DFT results

AlN(0001), with NH2 on three in four of the top Al atoms and NH3 on the rest, carrying the product of Ru(PhEt)(Et-chd) → Ru(PhEt)* + Et-chd, H2 adsorbed, 1.00 nm² cell by r2SCAN+rVV10 (remark: includes a rearrangement of the surface; the polar slab has an unscreened field; the precursor's own reaction is doubtful) → shortest adsorbate–surface H–C distance (H of the adsorbate, C of the surface) 2.94 Å, Bader net charge of the adsorbate -0.01 e
Si(100)-(2×1), with one H on each dimer atom, carrying the product of Mo(cht)(CO)3 → Mo(cht)(CO)2* + CO, H2 adsorbed, 1.18 nm² cell by r2SCAN+rVV10 → shortest adsorbate–surface H–C distance (H of the adsorbate, C of the surface) 2.99 Å